We ran r²SCAN on BaTbSb in I4/mmm (remark: 4f moments left out) and found that its maximum local moment m_max is 0.34 μB, its saturation magnetisation μ_0M_s is 0.09 T, its modulus of the electron spin polarization P(EF) is 51 % and its energy change from FM to the most stable non-FM ordering is 8 meV per magnetic atom.